Simulation summary

1. Mo(NMe2)4 adsorbed on Ru(0001), with a full layer of H in fcc hollows, molecularly adsorbed at 0.99 per nm²: r2SCAN+rVV10 (remark: at best metastable, as a reacted form is lower in r2SCAN+rVV10) energy cost of deforming the surface to its adsorbed geometry 0.00 eV, distortion energy of the adsorbate, E_dist,ads 0.05 eV, adsorbate-slab interaction energy, excluding deformation energies -1.44 eV, non-local van der Waals contribution to the adsorption energy -0.69 eV
2. a-InGaZnO4 (low density, 5.24 g/cc), In atom (bonded to 6 O; 2.80 Å from the defect) at interstitial H (charge +1; as a hydroxyl; nearest metals Zn at 2.4 Å, Zn at 2.4 Å, In at 2.7 Å, In at 2.7 Å and In at 2.7 Å): r²SCAN (remark: such values missed their lab check, which had only other elements; a learned potential made the glass) ¹¹⁵In C_Q -216 MHz, quadrupole asymmetry parameter η 0.23
3. slab model of the antipolar orthorhombic Pbca Hf0.5Zr0.5O2 (201) surface (free-standing, 8 cation layers), indices in the a, b, c = 10.0, 5.2, 5.1 Å setting, Hf/Zr alternating plane by plane, adsorbate-free: one-shot HSE06 on r2SCAN+rVV10 orbitals and geometries (remark: this method missed its lab check; the k-mesh can miss a band edge) ionization energy from the bulk VBM averaged over both surfaces 7.25 eV
4. isolated neutral Rh–Os atom pair, lowest electronic state found, head-on collision, vs. center-of-mass energy: scalar-relativistic Hartree-Fock (remark: not checked against measurements) minimum approach distance at an energy of 300 eV 0.958 Å, minimum approach distance at an energy of 1000 eV 0.729 Å, minimum approach distance at an energy of 3000 eV 0.536 Å
5. amorphous SiO2 surface with an OH density of 4.1 nm⁻², tricarbonyl(trimethylenemethane)ruthenium adsorbed on a full inhibitor layer of butyltrihydroxysilane (bound by Si(nBu)(OH)3 + H* → SiC4H11O2* + H2O; 2.8 per nm²), less one molecule per cell,, A = 1.45 nm² per cell: rev-vdW-DF2//r2SCAN+rVV10 (remark: not checked against measurements; one patch of a glass that a learned potential made; the slab has a lower form) adsorption energy for molecular (undissociated) adsorption, negative if favourable -0.56 eV
6. W_Cu substitutional defect at the (101) symmetric [010]-tilt grain boundary in θ-CuAl2, one segregated atom for every 0.92 nm² of boundary: RPBE (remark: not checked against measurements; a lower structure of the clean boundary exists) Rice-Wang change in work of separation per solute atom, solute at its most stable site on either fracture surface (negative if embrittling) 0.05 eV
7. Si(100)-(2×1) with every dimer capped by one OH and one H, the OH groups aligned on one side of the row, C atom (in CH2O2; bonded to H and 2 O, and to Si of the surface) of reacted HCOOH (inserted into a surface Si-Si bond), adsorbed at an areal density of 0.85/nm²: r2SCAN on r2SCAN+rVV10 geometries (remark: other products may be lower) Bader atomic charge q(C) in the electronic ground state 0.44 e, final-state partial charge on C from Bader analysis, including the charge of the core hole -0.22 e, adsorbate Bader electron gain in the core-hole state (overstates charge transfer) 0.37
8. N2H4* + I* → NH2NH* + HI* on Mo(111): harmonic transition-state theory on optB88-vdW//rev-vdW-DF2 (remark: the same calculation in rev-vdW-DF2 missed its lab check on barriers) log10 k_fwd (s⁻¹ per site, unit coverages) at 200 °C -9.0, log10 k_fwd (s⁻¹ per site, unit coverages) at 300 °C -4.9, log10 k_fwd (s⁻¹ per site, unit coverages) at 400 °C -2.0, common logarithm of the rate constant of the back reaction in s⁻¹ per site, at 300 °C and unit coverages 5.1
9. hydroxylated m-HfO2(-111) with 2.3 terminal and 2.3 bridging OH groups per nm², band of the O-H stretch of OH bonded to two Hf (the lower in wavenumber of 2 such; one mode per cell) at the reacting site after the step O-HfCl3* + H2O → O-HfCl2(OH)* + HCl (earlier: HfCl4 binds at O-H and loses Cl as HCl), in-plane cell area of 1.3 nm²: rev-vdW-DF2 (remark: such values missed their lab check in r2SCAN+rVV10; the product may have lower forms) harmonic frequency ω 3600 cm-1
10. amorphous Si3N4 with 4.3 NH2 and 4.3 NH per nm², reaction N-[C4H8O]* + Hf(NEtMe)4 → N-Hf(NEtMe)3* + [C4H8O]NEtMe* (Hf(NEtMe)4 = tetrakis(ethylmethylamido)hafnium) at a full inhibitor layer of butanal (bound by butanal → C4H8O*; 0.9 per nm²), 1.16 nm² cell: optB88-vdW//r2SCAN+rVV10 (remark: not checked against measurements; its edge-sharing tetrahedra may be unusually reactive; one patch of a glass that a learned potential made; the slab has a lower form) ΔE_rxn (separated reactants → adsorbed products) -0.49 eV
11. cubic boron arsenide, F_i migration, path: the lowest for long-range travel, charge -1: HSE06 (remark: a rival form or path lies close; not checked against measurements) lowest eigenvalue of the saddle-point elastic dipole tensor relative to the orientation-averaged ground state (positive for lattice expansion) -11.3 eV, ΔP2 (ΔP1 ≤ ΔP2 ≤ ΔP3), principal values of the saddle-point elastic dipole minus the orientation-averaged ground-state dipole, positive = expansive 0.0 eV, largest eigenvalue of ΔPij = Pij(saddle) − ⟨Pij(ground state)⟩ averaged over orientations (positive for lattice expansion) 20.6 eV
12. cobalt (space group #225), H_i migration, ferromagnetic phase, highest saddle-point configuration of the 3D diffusion pathway, 3 Co in the first shell of H: RPBE vibrational quantum of H for the lower of two modes orthogonal to the reaction coordinate (rigid host) 193 meV, ħω of H (stiffer of two modes perpendicular to the path, fixed host) 193 meV